DFT results

Q: What does HSE06 give for Ti on Hf's site next to a vacancy of O in HfO2 (Pca21) (charge +1, spin 1/2, on the O site with 4 Hf at a mean 2.18 Å, about C1 symmetry, nucleus: O with 3 Hf at 2.09 to 2.32 Å and 1 Ti at 2.23 Å, 2.23 Å from the atom with the most spin) (remark: the electron may be partly the host's own)?
A: The principal component of A(¹⁷O) with the smallest absolute value is 0.79 MHz, the oxygen-17 hyperfine interaction tensor eigenvalue with the middle absolute value is 1.27 MHz, the largest-magnitude principal value of the ¹⁷O hyperfine tensor is -4.40 MHz and the core correction A1c to the ¹⁷O Fermi-contact hyperfine coupling is 0.56 MHz.